According to PBEsol, a sheet of MgCdCl4 has an electron affinity χ of 3.60 eV.
At the HSEsol level, a two-dimensional crystal of Pt$_{4}$Se$_{3}$S$_{3}$Te$_{2}$ (remark: doubtful) shows an electron affinity χ of 4.75 eV.
According to rev-vdW-DF2, a two-dimensional crystal of GeBi$_{2}$SeTe$_{3}$ (remark: doubtful) has an electron affinity χ of 5.39 eV.
According to TPSS, a two-dimensional crystal of lead(II) oxide (isotropic in-plane strain of +1.5%) has an electron affinity χ of 1.92 eV.
At the PBE level, a two-dimensional crystal of SbAsSe$_{2}$Te (remark: doubtful) shows an electron affinity χ of 3.92 eV.
According to optB88-vdW, a two-dimensional crystal of Mo$_{2}$W$_{2}$S$_{5}$Se$_{3}$ (uniaxial strain of +3.6% in the sheet plane, transverse to the shortest primitive vector) (remark: doubtful) has an electron affinity χ of 3.99 eV.
According to PBEsol, a two-dimensional crystal of molybdenum disulphide (ε$_{xx}$ = +3%, other strain components zero, x ∥ shortest lattice vector) has an electron affinity χ of 4.33 eV.
At the SCAN level, a two-dimensional crystal of ordered Sc$_{2}$S$_{1.5}$Se$_{1.5}$ shows an electron affinity χ of 5.03 eV.
At the WC level, a sheet of NbWReS6 shows an electron affinity χ of 4.38 eV.
At the PBEsol level, a two-dimensional crystal of PtSnS$_{4}$ (same cell size and shape as SnPtSe$_{4}$) shows an electron affinity χ of 4.96 eV.
According to PBEsol, a two-dimensional crystal of Sb$_{2}$SeTe$_{2}$ (isotropic in-plane strain of +1%) has an electron affinity χ of 4.51 eV.
According to PBE, a two-dimensional crystal of ordered Sc$_{2}$Te$_{1.5}$Se$_{1.5}$ has an electron affinity χ of 4.80 eV.
According to LDA, a two-dimensional crystal of molybdenum ditelluride has an electron affinity χ of 3.91 eV.
According to WC, a sheet of Sc2BiSbSe4Te2 (remark: doubtful) has an electron affinity χ of 3.07 eV.
At the PBE level, a two-dimensional crystal of cadmium bromide shows an electron affinity χ of 4.08 eV.
At the r²SCAN level, a two-dimensional crystal of H$_{4}$MgCdO$_{4}$ (isotropic in-plane strain of +2%) shows an electron affinity χ of 1.29 eV.
According to HSE06@PBE, a sheet of Ge2Bi3SbTe8 (+1.5% biaxial strain in its plane) has an electron affinity χ of 4.16 eV.
At the PBEsol level, a two-dimensional crystal of GaIn$_{3}$Se$_{3}$S shows an electron affinity χ of 4.38 eV.
According to HSEsol, a two-dimensional crystal of bismuth(III) sulfide (same cell size and shape as Bi$_{2}$Se$_{3}$) has an electron affinity χ of 5.72 eV.
According to PBE, a 2D sheet of Re1 S4 V1 (lattice fixed to that of MoReS4) has an electron affinity χ of 4.68 eV.
At the r²SCAN level, a two-dimensional crystal of ordered PbS$_{0.5}$Se$_{0.5}$ (uniaxial strain of +1% in the sheet plane, transverse to the shortest primitive vector) (remark: doubtful) shows an electron affinity χ of 2.72 eV.
At the PBEsol level, a two-dimensional crystal of ordered W$_{0.5}$Mo$_{0.5}$Te$_{2}$ shows an electron affinity χ of 3.67 eV.
According to HSE06@PBE, a two-dimensional crystal of YLaGeI$_{2}$ (isotropic in-plane strain of -0.75%) (remark: doubtful) has an electron affinity χ of 4.26 eV.
According to PBE, a two-dimensional crystal of Pt$_{2}$SnSSe$_{5}$ (uniaxial strain of +0.5% in the sheet plane, transverse to the shortest primitive vector) (remark: doubtful: the k-points may have missed a band edge, or a crossing of bands) has an electron affinity χ of 4.58 eV.
At the PBEsol level, a sheet of GeBi2STe3 (remark: doubtful) shows an electron affinity χ of 4.46 eV.
At the HSE06@PBE level, a two-dimensional crystal of SnSSe (remark: doubtful) shows an electron affinity χ of 5.21 eV.
According to PBE0@PBE, a two-dimensional crystal of calcium bromide has an electron affinity χ of 1.61 eV.
At the HSE06@PBE level, a sheet of BiInSb4Te9 (+0.8% biaxial strain in its plane) (remark: doubtful) shows an electron affinity χ of 4.42 eV.
According to PBEsol, a two-dimensional crystal of indium monoselenide has an electron affinity χ of 4.32 eV.
At the LDA level, a two-dimensional crystal of antimony triiodide (isotropic in-plane strain of +0.8%) shows an electron affinity χ of 3.94 eV.
According to PBE0@PBE, an ultrathin sheet of Ga4TeSeS2 (in-plane εxx = εyy = +1%) (remark: doubtful) has an electron affinity χ of 3.70 eV.
According to PBE, a sheet of ZrSn2S6 (-1% biaxial strain in its plane) has an electron affinity χ of 5.69 eV.